tetragonal NaH4F5 (I41/a) was studied in DFT-r2SCAN, where its electron band mass equals 0.63 m_0.
tetragonal Ag2IBr (I-42d) was studied in r2SCAN+rVV10, where its electron band mass equals 0.22 m_0.
orthorhombic InAl4Sb5 (Imm2) was studied in r2SCAN+rVV10, where its electron band mass equals 0.35 m_0.
monoclinic FeIn3Ti2O10 (P21) was studied in r2SCAN+U, where its electron band mass equals 0.41 m_0.
InGaAl2Cl8 (P-3m1) was studied in r2SCAN+rVV10, where its electron band mass equals 0.97 m_0.
Within DFT-r2SCAN, triclinic Na2H4Te2O7 (P-1) is found to have an electron band mass of 2.50 m_0.
triclinic C9H11BO4 (P-1) was studied in r2SCAN+rVV10, where its electron band mass equals 4.80 m_0.
Within DFT-r2SCAN, orthorhombic Tl2GeF4 (Fmm2) is found to have an electron band mass of 0.54 m_0.
rhombohedral FrRb2Ag3P2 (R-3m) was studied in r2SCAN+rVV10, where its electron band mass equals 0.34 m_0.
AgAlO2 (I-42d) was studied in DFT-r2SCAN, where its electron band mass equals 0.38 m_0.
monoclinic Li2NiO3 (C2/m) was studied in r2SCAN+U, where its electron band mass equals 1.90 m_0.
Within DFT-r2SCAN, Ca5Ta4O15 (P-3c1) is found to have an electron band mass of 1.60 m_0.
Within r2SCAN+rVV10, orthorhombic Rb2P3 (Fmmm) is found to have an electron band mass of 0.62 m_0.
monoclinic Na2TiOS2 (P21/c) was studied in DFT-r2SCAN, where its electron band mass equals 7.10 m_0.
Within r2SCAN+U, langasite-type Sr3Fe3NbSi2O14 is found to have an electron band mass of 14.00 m_0.
tetragonal RbNaF2 (P4/nmm) was studied in DFT-r2SCAN, where its electron band mass equals 0.52 m_0.
Within DFT-r2SCAN, wurtzite-stannite Cu2MnGeSe4 is found to have an electron band mass of 0.21 m_0.
Within HSE06 with spin–orbit coupling, InAsTe3 (P21/m) is found to have an electron band mass of 0.19 m_0.
triclinic Tl4Ta2Se11 (P-1) was studied in r2SCAN+rVV10, where its electron band mass equals 1.90 m_0.
tetragonal strontium zirconate (P4/mbm) was studied in DFT-r2SCAN, where its electron band mass equals 0.56 m_0.
Within r2SCAN+rVV10, trigonal CsCuIF (P3m1) is found to have an electron band mass of 0.27 m_0.
monoclinic C3H2N2O3 (P21/c) was studied in r2SCAN+rVV10, where its electron band mass equals 3.10 m_0.
Within r2SCAN+rVV10, trigonal scandium(III) sulfide (P-3m1) is found to have an electron band mass of 0.70 m_0.
Within DFT-r2SCAN, monoclinic Na2UTiN4 (P2/m) is found to have an electron band mass of 1.50 m_0.